{"formula": "SiCl3(CH2CH2CH3) + Si(O)(OSiH3)3 → SiCl3(CHCH2CH3) + Si(OH)(OSiH3)3 transition state (gas phase)", "case": "doublet path; second reactant: a molecular model of a non-bridging oxygen, which is an Si-O radical; surface modeled: silica", "xc": "ωB97X-D3(BJ)", "imaginary-mode wavenumber (magnitude) [cm^-1]": 376, "net charge of the first reactant fragment from Hirshfeld population analysis [e]": 0.17, "spin density summed over the first reactant's atoms": 0.29}
{"formula": "TaCl5 + SiH4 → Ta(SiH3)Cl4 + HCl silylation transition state in the gas phase", "case": "singlet path", "xc": "ωB97X-D3(BJ)", "imaginary-mode wavenumber (magnitude) [cm^-1]": 243, "net charge of the first reactant fragment from Hirshfeld population analysis [e]": -0.01}
{"formula": "abstraction saddle point of the gas-phase reaction ScBr3 + SiH3 → ScBr2 + SiH3Br", "case": "doublet path", "xc": "ωB97X-D3(BJ)", "imaginary-mode wavenumber (magnitude) [cm^-1]": 214, "Sc–Si bond length (additional bond between the reactants) [Å]": 2.60, "Mayer bond index of the additional Sc–Si bond joining the two reactants": 0.58, "Sc–H bond length (additional bond between the reactants) [Å]": 2.30, "Mayer bond index of the additional Sc–H bond joining the two reactants": 0.19, "net charge of the first reactant fragment from Hirshfeld population analysis [e]": -0.17}
{"formula": "transition state for the oxidative addition reaction Co(CO)3 + CH3CH2I → Co(C2H5)I(CO)3 in the gas phase", "case": "doublet path", "xc": "ωB97X-D3(BJ)", "imaginary-mode wavenumber (magnitude) [cm^-1]": 374, "net charge of the first reactant fragment from Hirshfeld population analysis [e]": -0.05, "spin density summed over the first reactant's atoms": 0.61}
{"formula": "transition state of the gas-phase reaction HfCp2Cl2 + Si(OH)(CH3)(OSiH3)2 → Hf(OSi(CH3)(OSiH3)2)CpCl2 + CpH", "case": "singlet path; second reactant: a molecular model of a silanol beside a methyl; surface modeled: a low-k organosilicate", "xc": "ωB97X-D3(BJ)", "imaginary-mode wavenumber (magnitude) [cm^-1]": 1230, "net charge of the first reactant fragment from Hirshfeld population analysis [e]": 0.14}
{"formula": "transition state for the oxidative addition reaction Mo(CO)5 + SiH2Cl2 → Mo(SiH2Cl)Cl(CO)5 in the gas phase", "case": "singlet path", "xc": "ωB97X-D3(BJ)", "imaginary-mode wavenumber (magnitude) [cm^-1]": 168, "net charge of the first reactant fragment from Hirshfeld population analysis [e]": 0.05}
{"formula": "the transition state of the gas-phase reaction HfCp2Cl2 + cyclo[NHSiH2NHSiH2] → Hf(NHSiH2NHSiH2(cyclo[CHCHCHCHCH]))CpCl2", "case": "singlet path; second reactant: a molecular model of a silazane ring of two Si; surface modeled: silicon nitride", "xc": "ωB97X-D3(BJ)", "imaginary-mode wavenumber (magnitude) [cm^-1]": 109, "net charge of the first reactant fragment from Hirshfeld population analysis [e]": 0.17}
{"formula": "the transition state of the gas-phase ligand exchange WCl6 + Al(CH3)3 → W(CH3)Cl5 + Al(CH3)2Cl", "case": "singlet path", "xc": "ωB97X-D3(BJ)", "imaginary-mode wavenumber (magnitude) [cm^-1]": 120, "net charge of the first reactant fragment from Hirshfeld population analysis [e]": 0.19}
{"formula": "gas-phase transition state leading from Si(OCH3)3(CH2CH2CH3) and cyclic CH2SiH2CH2SiH2 to Si(OCH3)2(CH2CH2CH3)(CH2SiH2CH2SiH2OCH3)", "case": "singlet path; second reactant: a molecular model of a carbosilane ring of two Si; surface modeled: a low-k organosilicate", "xc": "ωB97X-D3(BJ)", "imaginary-mode wavenumber (magnitude) [cm^-1]": 192, "net charge of the first reactant fragment from Hirshfeld population analysis [e]": 0.16}
{"formula": "WCl5 + Si(NH2)4 → W(NH2)Cl4 + SiCl(NH2)3 transition state (gas phase)", "case": "doublet path; second reactant: a molecular model of an amino group; surface modeled: silicon nitride", "xc": "ωB97X-D3(BJ)", "remark": "another of the model's groups binds in the highest saddle, which may lie too low", "imaginary-mode wavenumber (magnitude) [cm^-1]": 118, "W–N bond length (additional bond between the reactants) [Å]": 2.20, "Mayer bond index of the additional W–N bond joining the two reactants": 0.62, "net charge of the first reactant fragment from Hirshfeld population analysis [e]": -0.30, "spin density summed over the first reactant's atoms": 0.97}
{"formula": "transition state of the gas-phase silylation Ir(C2H4)2Cp + SiH4 → Ir(C2H4)2(SiH3) + CpH", "case": "singlet path, step 2 of 2", "xc": "ωB97X-D3(BJ)", "imaginary-mode wavenumber (magnitude) [cm^-1]": 640, "Ir–H bond length (additional bond between the reactants) [Å]": 1.59, "Mayer bond index of the additional Ir–H bond joining the two reactants": 0.65, "net charge of the first reactant fragment from Hirshfeld population analysis [e]": 0.00}
{"formula": "transition state of the gas-phase ligand exchange Co(acac)2 + BH3 → CoH(acac) + BH2OC(CH3)(CHC(CH3)(O))", "case": "quartet path, step 2 of 2; acac: acetylacetonate", "xc": "ωB97X-D3(BJ)", "imaginary-mode wavenumber (magnitude) [cm^-1]": 57, "Co–B bond length (additional bond between the reactants) [Å]": 2.13, "Mayer bond index of the additional Co–B bond joining the two reactants": 0.49, "Co–H bond length (additional bond between the reactants) [Å]": 1.73, "Mayer bond index of the additional Co–H bond joining the two reactants": 0.38, "net charge of the first reactant fragment from Hirshfeld population analysis [e]": 0.12}
{"formula": "transition state of the gas-phase reaction HfCpCl3 + Si(OH)(OSiH3)3 → Hf(OSi(OSiH3)3)CpCl2 + HCl", "case": "singlet path; second reactant: a molecular model of a lone silanol; surface modeled: silica", "xc": "ωB97X-D3(BJ)", "imaginary-mode wavenumber (magnitude) [cm^-1]": 294, "net charge of the first reactant fragment from Hirshfeld population analysis [e]": 0.17}
{"formula": "transition state of the gas-phase reaction RuCp2 + SiF(OSiH3)3 → RuCpF + Si(OSiH3)3(cyclo[CHCHCHCHCH])", "case": "singlet path, step 1 of 2; second reactant: a molecular model of a fluoride; surface modeled: silica", "xc": "ωB97X-D3(BJ)", "imaginary-mode wavenumber (magnitude) [cm^-1]": 128, "net charge of the first reactant fragment from Hirshfeld population analysis [e]": 0.41}
{"formula": "gas-phase abstraction TS for TiBr4 + H → TiBr3 + HBr", "case": "doublet path", "xc": "ωB97X-D3(BJ)", "imaginary-mode wavenumber (magnitude) [cm^-1]": 1272, "net charge of the first reactant fragment from Hirshfeld population analysis [e]": -0.01, "spin density summed over the first reactant's atoms": 0.37}
{"formula": "the transition state of the gas-phase reaction MoF6 + C6H5OH → Mo(OC6H5)F5 + HF", "case": "singlet path; second reactant: a molecular model of a phenolic hydroxyl; surface modeled: an oxidised carbon mask, or a resist", "xc": "ωB97X-D3(BJ)", "imaginary-mode wavenumber (magnitude) [cm^-1]": 357, "net charge of the first reactant fragment from Hirshfeld population analysis [e]": -0.06}